First-principles data

monoclinic Ba4SnSi2Ge9 [Cm]; PBEsol; ΔH_mix relative to Ba4Sn3Ge9 (Cm) and Ba4Si3Ge9 (Cm): 6.156 meV/atom